First-principles data

When the (110) facet of Ga1 Ge1 Pt1 (F-43m) (6.3 Å slab) is calculated with HSE12s+SOC, the calculated bandgap is 0.00 eV.
When HfRhCuAl (F-43m) is calculated with MACE-MPA-0 (machine-learned potential), the polycrystalline longitudinal elastic wave velocity v_l is 4.436 km s⁻¹, the transverse acoustic velocity v_T in polycrystalline form is 1.803 km s⁻¹ and the Debye temperature from elastic wave velocities is 244.3 K.
When a Bi atom occupying a Ca lattice site (BiCa) in As2 Ca2 Sr1 (P-3m1) (substitution level 1/12) is calculated with SCAN+rVV10 (remark: doubtful: it includes the strain energy of another functional's geometry), the substitution energy is 2.71 eV.
When the (001) facet of Ca4 Fe1 O5 (I4/m) (9.4 Å slab) is calculated with HSE06, the total magnetic moment per atom is 0.40 Bohr magnetons per atom.
We ran LDA on Cu1 Ge2 Hf2 (C2/m) and found that its DOS near E_F (about ±0.2 eV) is 0.424 states/eV per atom.
We ran HSE06 on a neutral vacancy on the Y sublattice (VY) (16-fold site) in Rh1 Si3 Y3 (P-1) (28-atom supercell, elemental reference states) (remark: doubtful: it includes the strain energy of another functional's geometry) and found that its formation energy E_f is 4.05 eV.
When a neutral S vacancy (site 3 of 3) in Mo2S3Te (P2/m) (24-atom cell) is calculated with HSE03, the calculated largest E_g near the Fermi energy is 0.221 eV and the calculated energy gap between occupied and unoccupied states is 0.221 eV.
We ran r2SCAN on the (100) facet of Nb1 Rh1 (Pmma) (6.8 Å slab) and found that its surface energy σ is 2.39 J m-2.
We ran PBEsol on the (100) facet of ordered InAs0.2Sb0.8 (I-4) (10.2 Å slab) (remark: doubtful: the cells may differ in a second way, such as a distortion that only some of them made, so their differences needn't come from the stated change) and found that its calculated minimum direct band gap is 0.914 eV.
We ran HSE06 on the (101) surface of RuRh2Ga3 (P4/mmm) (8.5 Å film) (remark: doubtful: it includes the strain energy of another functional's geometry) and found that its surface energy σ is 2.28 J m-2.
When the (110) facet of La3 Pt2 Si4 (C2/m) (7.8 Å slab) is calculated with HSE06, the calculated bandgap is 0.00 eV.
We ran MACE-MPA-0 (machine-learned potential) on a neutral vacancy on the Cu sublattice (VCu) in Ba1 Cu1 O2 (P3121) (36-atom supercell, elemental reference states) and found that its formation energy E_f is 1.46 eV.
When the (110) facet of Pt4 Rh1 (I4/m) (13.1 Å slab) is calculated with SevenNet-l3i5 (machine-learned potential), the surface energy σ is 1.40 J m-2.
We ran BEEF-vdW on Fe13 In3 (Amm2) (remark: doubtful: it includes the strain energy of another functional's geometry) and found that its formation energy is 0.13 eV atom⁻¹.
We ran HISS+SOC on a (001)-oriented film of In1 Pt3 Rh1 (~8 Å thick ({110} of the parent tetragonal lattice), outermost In replaced by Al) and found that its calculated bandgap is 0.00 eV.
When the (11-20) surface of KCuTe (P-6m2) (15.4 Å film) is calculated with HSE06, the calculated minimum direct band gap is 1.974 eV.
We ran r²SCAN+rVV10 on the (11-20) facet of ordered Cd0.5Hg0.5Te (P3m1) (4.6 Å slab) (remark: doubtful: it includes the strain energy of another functional's geometry) and found that its surface energy σ is 0.25 J m-2.
When a neutral Al-on-Fe antisite in WFe4Al (F-43m) (24-atom cell, from the pure elements) is calculated with PBEsol, the formation energy E_f is -0.18 eV.
We ran r2SCAN on Al4 Au1 Ru3 (Pmmm) and found that its lattice constant a is 3.088 Å, its unit cell dimension b is 4.200 Å and its lattice constant c is 8.474 Å.
When the (100) surface of VGa3 (I4/mmm) (7.4 Å film) is calculated with WC (remark: doubtful: it includes the strain energy of another functional's geometry), the surface energy σ is 1.61 J m-2.
We ran LDA on Ba1 Cu2 In1 (P63/mmc) and found that its softest optical mode frequency at q = 0 (negative if unstable) is 37.68 cm⁻¹.
When the (100) facet of Cu2 Fe1 Pt1 (I-4m2) (3.7 Å slab) is calculated with PBEsol, the surface energy σ is 2.11 J m-2.
When a neutral Nb vacancy (next to 1 Ge, 7 Mo and 6 Nb) in Nb6Mo5Ge (C2/m) (24-atom cell, from the pure elements) is calculated with r2SCAN, the formation energy E_f is 4.22 eV.
We ran r²SCAN+D3(BJ) on an Al atom occupying a Sn lattice site (AlSn) in Nb1 S2 Se2 Sn1 (P-3m1) (substitution level 1/4) and found that its substitution energy is -1.50 eV.